## BaRuZn₂In (P4/mmm)
r2SCAN results
Zn quadrupolar coupling magnitude: 31.8 MHz
highest-frequency Zn NQR line: 9.54 MHz
V_zz at the In nucleus: -31.4 ×10²¹ V/m²
asymmetry parameter of the electric field gradient at In: 0.00
In quadrupolar coupling magnitude: 586 MHz
highest-frequency In NQR line: 97.7 MHz

## Ba3CdRuO6 (R-3c)
r²SCAN shifted to the HSE06 gap results
theoretical absorption onset relative to the band gap: 0.13 eV
direct absorption onset at α = 10 μm⁻¹: 2.08 eV
ideal solar cell efficiency for a 0.5 μm thick absorber with direct absorption only: 15.3 %

## Al2GeSe (I-42d)
r2SCAN results
V_zz at the Al nucleus: -4.89 ×10²¹ V/m²
asymmetry parameter of the electric field gradient at Al: 0.47
Al quadrupolar coupling magnitude: 17.3 MHz
highest-frequency Al NQR line: 4.99 MHz
V_zz at the Ge nucleus: -0.64 ×10²¹ V/m²
asymmetry parameter of the electric field gradient at Ge: 0.00

## Mg₂Ag₉Sn (P4/mmm)
r2SCAN results
resistivity–mean free path product along the worst axis: 21.2 ×10⁻¹⁶ Ω m²